[DFT-PBEsol] polar orthorhombic (Pca21) Hf0.5Zr0.5O2 with Sc on 3.12% of the cation sites and P on 3.12% of the cation sites, stress-free, one quasi-random Hf15Zr15ScPO64 cell, uniform polarization reversal with the polar and spacer layers swapping roles (remark: not checked against measurements): polarization reversal barrier = 81.6 meV per formula unit, energy of the switched state relative to the initial state, with the dopant sites unchanged = -4.5 meV per formula unit, ferroelectric polarization Ps along c, half of the total reversal 2P_s = 48.5 μC cm⁻²
[r2SCAN+rVV10] ZnO (wurtzite), Cd content 8.33% of cation sites, -3% biaxially strained (0001) film, disorder represented by a single Zn44Cd4O48 SQS, concerted polarization flip through the flat-layered hexagonal structure (remark: not checked against measurements): polarization reversal barrier = 375.2 meV per formula unit, energy of the switched state relative to the initial state, with the dopant sites unchanged = 0.0 meV per formula unit, ferroelectric polarization Ps along c, half of the total reversal 2P_s = 97.2 μC cm⁻²
[DFT (LDA)] GaN (wurtzite), Zn content 8.33% and Zr content 8.33% of cation sites, -2% biaxially strained (0001) film, disorder represented by a single Ga40Zn4Zr4N48 SQS, concerted polarization flip through the flat-layered hexagonal structure (remark: not checked against measurements): polarization reversal barrier = 552.1 meV per formula unit, energy of the switched state relative to the initial state, with the dopant sites unchanged = 2.0 meV per formula unit, ferroelectric polarization Ps along c, half of the total reversal 2P_s = 138.9 μC cm⁻²
[DFT-PBEsol] Al0.75Sc0.25N (wurtzite), Mg content 4.17% and Zr content 4.17% of cation sites, unstressed, one Al32Sc12Zr2Mg2N48 SQS, uniform polarity inversion across the flat-layer hexagonal state (remark: not checked against measurements): polarization reversal barrier = 60.2 meV per formula unit, energy of the switched state relative to the initial state, with the dopant sites unchanged = 10.5 meV per formula unit, ferroelectric polarization Ps along c, half of the total reversal 2P_s = 109.4 μC cm⁻²
[r2SCAN+rVV10] GaN (wurtzite), In content 8.33% of cation sites, 0% biaxially strained (0001) film, disorder represented by a single Ga44In4N48 SQS, concerted polarization flip through the flat-layered hexagonal structure (remark: not checked against measurements): polarization reversal barrier = 568.3 meV per formula unit, energy of the switched state relative to the initial state, with the dopant sites unchanged = 0.0 meV per formula unit, ferroelectric polarization Ps along c, half of the total reversal 2P_s = 131.4 μC cm⁻²
[DFT (LDA)] polar Pca2₁ HfO2 containing La on 6.25% of cation sites together with compensating O-site vacancies on 1.56% of O sites, ε = -2% (biaxial), (001) film, Hf30La2O63 SQS supercell, uniform P reversal, oxygen moving across the cation planes via a Pbcm structure (remark: not checked against measurements): polarization reversal barrier = 143.0 meV per formula unit, energy of the switched state relative to the initial state, with the dopant sites unchanged = 4.5 meV per formula unit, ferroelectric polarization Ps along c, half of the total reversal 2P_s = 66.2 μC cm⁻²
[r2SCAN+rVV10] hexagonal wurtzite ZnO with 8.33% anion-site S doping, no applied stress, Zn48O44S4 supercell, polarity inversion in 48 f.u. via the lowest-energy unconstrained route found (remark: not checked against measurements): polarization reversal barrier = 66.7 meV per formula unit
[DFT-PBEsol] wurtzite BeO with Mg on 41.7% of the cation sites, stress-free, one quasi-random Be28Mg20O48 cell, uniform polarization reversal through the layered hexagonal structure (remark: not checked against measurements): polarization reversal barrier = 159.3 meV per formula unit, energy of the switched state relative to the initial state, with the dopant sites unchanged = 1.8 meV per formula unit
[DFT-r2SCAN] AlN (wurtzite), Sr content 8.33% and Zr content 8.33% of cation sites, zero stress, single Al40Sr4Zr4N48 SQS, lowest-energy unconstrained switching path found, 48 f.u. reversed (remark: not checked against measurements): polarization reversal barrier = 71.7 meV per formula unit
[DFT-PBEsol] Pca2₁ Hf0.5Zr0.5O2 with an uncompensated oxygen-vacancy concentration of 3.12% of the O sublattice, (111) film, 0% biaxial strain, Hf16Zr16O62 SQS cell, homogeneous polarization switching via the tetragonal phase (remark: not checked against measurements): polarization reversal barrier = 63.5 meV per formula unit, energy of the switched state relative to the initial state, with the dopant sites unchanged = 0.8 meV per formula unit, ferroelectric polarization Ps along c, half of the total reversal 2P_s = 56.5 μC cm⁻²
[r2SCAN+rVV10] AlN (wurtzite), Mg content 16.7% and Hf content 16.7% of cation sites, 0% biaxially strained (0001) film, disorder represented by a single Al32Mg8Hf8N48 SQS, concerted polarization flip through the flat-layered hexagonal structure (remark: not checked against measurements): polarization reversal barrier = 254.7 meV per formula unit, energy of the switched state relative to the initial state, with the dopant sites unchanged = -6.2 meV per formula unit, ferroelectric polarization Ps along c, half of the total reversal 2P_s = 116.4 μC cm⁻²
[DFT (LDA)] Al0.75Sc0.25N (wurtzite), Zn content 4.17% and Si content 4.17% of cation sites, unstressed, one Al32Sc12Si2Zn2N48 SQS, uniform polarity inversion across the flat-layer hexagonal state (remark: not checked against measurements): polarization reversal barrier = 92.7 meV per formula unit, energy of the switched state relative to the initial state, with the dopant sites unchanged = 5.0 meV per formula unit, ferroelectric polarization Ps along c, half of the total reversal 2P_s = 117.4 μC cm⁻²